Simulation summary

- LiYBaTe3 (space group P21/m, monoclinic): LAK electron band mass 0.43 m₀
- HgPb3SSe3 (space group Cm, monoclinic): DFT (LDA) min. optical phonon freq. at Γ (imag. as negative) 29.44 1/cm